Simulation summary

When Ca3Mn2O7 (space group Cmc21) is calculated with r²SCAN+U and PBEsol+U, the frequency of the highest polar LO mode is 782 cm^-1.
When double perovskite TaAlSr2O6 is calculated with r²SCAN, the frequency of the highest polar LO mode is 778 cm^-1.
When WCu2Se4 (space group P-42m) is calculated with r²SCAN and r²SCAN+rVV10, the frequency of the highest polar LO mode is 309 cm^-1.
When SnI2O6F2 (space group P21) is calculated with r²SCAN and r²SCAN+rVV10, the frequency of the highest polar LO mode is 858 cm^-1.
When SrCaCrP2O8 (space group P-1) is calculated with r²SCAN+U and HSE06, the frequency of the highest polar LO mode is 1181 cm^-1.
We ran r²SCAN+U and HSE06 on SrMo2(PO4)3 (space group P-1) and found that its frequency of the highest polar LO mode is 1245 cm^-1.
We ran r²SCAN and r²SCAN+rVV10 on CdZn2Te3 (space group Cc) and found that its frequency of the highest polar LO mode is 200 cm^-1.
We ran r²SCAN on CdK2O2 (space group Pbcn) and found that its frequency of the highest polar LO mode is 478 cm^-1.
When MnMgF6 (space group R-3) is calculated with r²SCAN+U and HSE06, the frequency of the highest polar LO mode is 743 cm^-1.
We ran r²SCAN on kesterite ZnAg2GeS4 (space group I-4) and found that its frequency of the highest polar LO mode is 396 cm^-1.
When SrMn3P4O14 (space group P21/c) is calculated with r²SCAN+U and HSE06, the frequency of the highest polar LO mode is 1230 cm^-1.
When LaCaAsSe (space group R3m) is calculated with r²SCAN and r²SCAN+rVV10, the frequency of the highest polar LO mode is 248 cm^-1.
We ran r²SCAN and r²SCAN+rVV10 on BiMgBaF (space group P4/nmm) and found that its frequency of the highest polar LO mode is 300 cm^-1.
We ran r²SCAN+U and HSE06 on FeCuAgF6 (space group C2/c) and found that its frequency of the highest polar LO mode is 577 cm^-1.
We ran r²SCAN and r²SCAN+rVV10 on 2H epsilon-GaSe and found that its frequency of the highest polar LO mode is 252 cm^-1.
When La(HCO2)3 (space group R3m) is calculated with r²SCAN, the frequency of the highest polar LO mode is 3022 cm^-1.
When SnAu2F8 (space group P-1) is calculated with r²SCAN and r²SCAN+rVV10, the frequency of the highest polar LO mode is 675 cm^-1.
We ran r²SCAN on Zn2La2O5 (space group Pnma) and found that its frequency of the highest polar LO mode is 593 cm^-1.
We ran r²SCAN on Zr7Ba2O16 (space group R-3) and found that its frequency of the highest polar LO mode is 713 cm^-1.
When SnZnAsP (space group I212121) is calculated with r²SCAN, the frequency of the highest polar LO mode is 335 cm^-1.
We ran r²SCAN+U and PBEsol+U on SnCoO3 (space group R3c) and found that its frequency of the highest polar LO mode is 682 cm^-1.
We ran r²SCAN and r²SCAN+rVV10 on RbPrTe4 (space group P4/nbm) and found that its frequency of the highest polar LO mode is 172 cm^-1.
When ScAsO3 (space group R3m) is calculated with r²SCAN, the frequency of the highest polar LO mode is 765 cm^-1.
We ran r²SCAN and r²SCAN+rVV10 on AuAgBaGeS4 (space group C2) and found that its frequency of the highest polar LO mode is 414 cm^-1.